DFT results

Q: What does transition-state theory on rev-vdW-DF2//r2SCAN+rVV10 give for the reaction [C4H4N]* + MoCl5 → Cl* + [C4H4N]MoCl4 at a full inhibitor layer of pyrrole (bound by pyrrole + OH* → C4H4N* + H2O; 2.7 per nm²) on amorphous Al2O3 with 7.2 OH/nm² (supercell area 1.11 nm², p_gas = 10 Pa) (remark: not checked against measurements; from a constrained structure, not a true saddle; one patch of a glass that a learned potential made; the slab has a lower form; with estimated vibrations)?
A: The decadic logarithm of the rate coefficient in s⁻¹ for reaction out of the adsorbed state at 400 °C is 0.4.

Task: estimate the transition-state theory on rev-vdW-DF2//r2SCAN+rVV10 result for the reaction MoCp2H2 → C10H11Mo* + H* (by C-H scission; MoCp2H2 = bis(cyclopentadienyl)dihydridomolybdenum) at a full inhibitor layer of acetic acid (bound by AcOH → C2H3O* + O* + ½ H2; 3.9 per nm²), less one molecule per cell, on bare (110) face of molybdenum (supercell area 1.54 nm², p_gas = 10 Pa) (remark: not checked against measurements; the inhibitors move aside, over an unknown barrier; with estimated vibrations).
Answer: decadic logarithm of the rate coefficient in s⁻¹ for reaction out of the adsorbed state at 250 °C -1.1

Q: What does transition-state theory on rev-vdW-DF2//r2SCAN+rVV10 give for the reaction Hf(NEtMe)4 → Hf(NEtMe)3* + NEtMe* (Hf(NEtMe)4 = tetrakis(ethylmethylamido)hafnium) at a full inhibitor layer of 3-hexyne (bound by hexyne → C6H9* + ½ H2; 2.7 per nm²) on bare Cu(111) (1.48 nm² cell, gas at 10 Pa) (remark: not checked against measurements; an unconfirmed saddle; with estimated vibrations)?
A: The decadic logarithm of the rate coefficient in s⁻¹ for reaction out of the adsorbed state at 250 °C is -16.0.

Task: estimate the transition-state theory on HSE06-D3(BJ)//r2SCAN+rVV10 result for the reaction HfCl4 → HfCl3* + Cl* at a full inhibitor layer of 2,2,6,6-tetramethyl-3,5-heptanedione (enol) (bound by Hthd + OH* → C11H19O2* + H2O; 1.7 per nm²) on amorphous HfO2 with 6.7 OH per nm² (1.19 nm² cell, gas at 10 Pa) (remark: not checked against measurements; from a constrained structure, not a true saddle; one patch of a glass that a learned potential made; the top may be a constrained point on the way into the layer; with estimated vibrations).
Answer: decadic logarithm of the rate coefficient in s⁻¹ for reaction out of the adsorbed state at 250 °C -0.5

Q: What does transition-state theory on HSE06-D3(BJ)//r2SCAN+rVV10 give for the reaction [C5H15N2Si]* + Ru(tmm)(CO)3 → [C5H15N2Si]Ru(tmm)(CO)2* + CO (Ru(tmm)(CO)3 = tricarbonyl(trimethylenemethane)ruthenium) at a full inhibitor layer of tris(dimethylamino)(methyl)silane (bound by SiMe(NMe2)3 + H* → SiC5H15N2* + C2H7N; 1.4 per nm²), less one molecule per cell, on amorphous SiO2 with 4.1 OH/nm² (supercell area 1.45 nm², p_gas = 10 Pa) (remark: not checked against measurements; an unconfirmed saddle; one patch of a glass that a learned potential made; the slab has a lower form; with estimated vibrations)?
A: The decadic logarithm of the rate coefficient in s⁻¹ for reaction out of the adsorbed state at 250 °C is -13.3.

Task: estimate the transition-state theory on optB88-vdW//r2SCAN+rVV10 result for the reaction [C5H4N]* + HfCl4 → Cl* + [C5H4N]HfCl3* at a full inhibitor layer of pyridine (bound by pyridine → C5H4N* + H*; 3.8 per nm²), less one molecule per cell, on clean (001) surface of C54-TiSi2 (supercell area 1.57 nm², p_gas = 10 Pa) (remark: not checked against measurements; from a constrained structure, not a true saddle; the slab has a lower form; the top may be a constrained point on the way into the layer; with estimated vibrations).
Answer: decadic logarithm of the rate coefficient in s⁻¹ for reaction out of the adsorbed state at 250 °C 3.3

Task: estimate the transition-state theory on optB88-vdW//r2SCAN+rVV10 result for the reaction Ru(tmm)(CO)3 → Ru(tmm)(CO)2* + CO (Ru(tmm)(CO)3 = tricarbonyl(trimethylenemethane)ruthenium) at a full inhibitor layer of bis(dimethylamino)dimethylsilane (bound by SiMe2(NMe2)2 + H* → SiC4H12N* + C2H7N; 2.0 per nm²), less one molecule per cell, on amorphous TiO2 with 4.1 OH/nm² (supercell area 1.46 nm², p_gas = 10 Pa) (remark: not checked against measurements; one patch of a glass that a learned potential made; with estimated vibrations).
Answer: decadic logarithm of the rate coefficient in s⁻¹ for reaction out of the adsorbed state at 250 °C -2.7

Q: What does transition-state theory on rev-vdW-DF2//r2SCAN+rVV10 give for the reaction SiCl4 → SiCl3* + Cl* (opening one of the surface's Si-Si bonds) on Si(100)-(2×1), with one H on each dimer atom (1.18 nm² cell, gas at 10 Pa) (remark: this method missed its lab check on sticking probabilities; other bonds change too; with estimated vibrations)?
A: The decadic logarithm of the rate coefficient in s⁻¹ for reaction out of the adsorbed state at 250 °C is -6.5.

Task: estimate the transition-state theory on optB88-vdW//r2SCAN+rVV10 result for the reaction Ru(EtCp)(dmpd) → Ru(EtCp)* + dmpd* (Ru(EtCp)(dmpd) = (2,4-dimethylpentadienyl)(ethylcyclopentadienyl)ruthenium) at a full inhibitor layer of 3-hexyne (bound by hexyne → C6H9* + ½ H2; 2.8 per nm²) on bare (100) face of TiN (supercell area 1.78 nm², p_gas = 10 Pa) (remark: not checked against measurements; from a constrained structure, not a true saddle; with estimated vibrations).
Answer: decadic logarithm of the rate coefficient in s⁻¹ for reaction out of the adsorbed state at 250 °C -37.8

Q: What does transition-state theory on optB88-vdW//r2SCAN+rVV10 give for the reaction HfCp(NMe2)3 → C11H22HfN3* + H* (by C-H scission; HfCp(NMe2)3 = (cyclopentadienyl)tris(dimethylamido)hafnium) at a full inhibitor layer of benzotriazole (bound by benzotriazole → C6H5N3*; 2.0 per nm²) on bare W(110) (1.48 nm² cell, gas at 10 Pa) (remark: not checked against measurements; an unconfirmed saddle; with estimated vibrations)?
A: The decadic logarithm of the rate coefficient in s⁻¹ for reaction out of the adsorbed state at 250 °C is -1.6.

Task: estimate the transition-state theory on ωB97M-V//r2SCAN+rVV10 result for the reaction N-H* + Ru(PhEt)(Et-chd) → N-Ru(Et-chd)(PhEt·H)* (Ru(PhEt)(Et-chd) = (1-ethyl-1,4-cyclohexadiene)(ethylbenzene)ruthenium) on a-Si3N4 with an areal density of 4.3 per nm² for NH2 and 4.3 per nm² for NH (supercell area 1.16 nm², p_gas = 10 Pa) (remark: r2SCAN+rVV10 missed its lab check on sticking probabilities; a lower path may exist; crowded by its periodic images; its edge-sharing tetrahedra may be unusually reactive; one patch of a glass that a learned potential made; the adsorbed and transition states count from slightly different forms of the surface; the reference surface relaxed to a lower form; the slab has a lower form; with estimated vibrations).
Answer: decadic logarithm of the rate coefficient in s⁻¹ for reaction out of the adsorbed state at 250 °C -10.5

Task: estimate the transition-state theory on optB88-vdW//r2SCAN+rVV10 result for the reaction O-[C3H9Si]* + HfCl4 → O-HfCl3* + [C3H9Si]Cl at a full inhibitor layer of (dimethylamino)trimethylsilane (bound by SiMe3(NMe2) + H* → SiC3H9* + C2H7N; 3.4 per nm²) on amorphous InGaZnO4 with 6.9 OH/nm² (supercell area 1.16 nm², p_gas = 10 Pa) (remark: not checked against measurements; one patch of a glass that a learned potential made; the slab has a lower form; with estimated vibrations).
Answer: decadic logarithm of the rate coefficient in s⁻¹ for reaction out of the adsorbed state at 250 °C -8.0

Task: estimate the transition-state theory on optB88-vdW//r2SCAN+rVV10 result for the reaction RuO3(OH)* + H2 → RuHO3* + H2O on hydroxylated monoclinic ZrO2(-111), with 4.5 bridging OH per nm², carrying the product of O-H* + RuO4 → O-RuO3(OH)* (supercell area 1.33 nm², p_gas = 10 Pa) (remark: not checked against measurements; with estimated vibrations).
Answer: decadic logarithm of the rate coefficient in s⁻¹ for reaction out of the adsorbed state at 250 °C 1.0

Q: What does transition-state theory on rev-vdW-DF2//r2SCAN+rVV10 give for the reaction Ru(acac)2(CO)2 → Ru(acac)(CO)2* + acac* (Ru(acac)2(CO)2 = bis(acetylacetonato)dicarbonylruthenium) on Cu2O(100) with 5.6 bridging OH per nm² (a model of copper's native oxide) (1.43 nm² cell, gas at 10 Pa) (remark: this method missed its lab check on sticking probabilities; a lower path may exist; with estimated vibrations)?
A: The decadic logarithm of the rate coefficient in s⁻¹ for reaction out of the adsorbed state at 250 °C is 0.3.

Q: What does transition-state theory on optB88-vdW//r2SCAN+rVV10 give for the reaction O-H* + MoO2Cl2 → O-MoOCl2(OH)* on amorphous Ta2O5 with 4.7 OH/nm² (supercell area 1.27 nm², p_gas = 10 Pa) (remark: r2SCAN+rVV10 missed its lab check on sticking probabilities; a lower path may exist; a proton moves first, over the path's highest saddle; includes a surface proton's move; one patch of a glass that a learned potential made; other bonds change too; the slab has a lower form)?
A: The decadic logarithm of the rate coefficient in s⁻¹ for reaction out of the adsorbed state at 250 °C is 12.4.

Q: What does transition-state theory on rev-vdW-DF2//r2SCAN+rVV10 give for the reaction [C5H14NSi]* + Hf(OtBu)4 → OtBu* + [C5H14NSi]Hf(OtBu)3* (Hf(OtBu)4 = tetrakis(tert-butoxo)hafnium) at a full inhibitor layer of (dimethylamino)trimethylsilane (bound by SiMe3(NMe2) → SiC5H14N* + ½ H2; 1.9 per nm²) on bare (0001) face of ruthenium (supercell area 1.57 nm², p_gas = 10 Pa) (remark: not checked against measurements; a structure isn't fully relaxed; from a constrained structure, not a true saddle; with estimated vibrations)?
A: The decadic logarithm of the rate coefficient in s⁻¹ for reaction out of the adsorbed state at 250 °C is -10.5.

Task: estimate the transition-state theory on rev-vdW-DF2//r2SCAN+rVV10 result for the reaction HfCl4 → HfCl3* + Cl* on a-MoO3 with 4.1 OH/nm² (Mo native oxide model) (supercell area 1.46 nm², p_gas = 10 Pa) (remark: this method missed its lab check on sticking probabilities; an upper limit; from a constrained structure, not a true saddle; one patch of a glass that a learned potential made; with estimated vibrations).
Answer: decadic logarithm of the rate coefficient in s⁻¹ for reaction out of the adsorbed state at 250 °C 10.3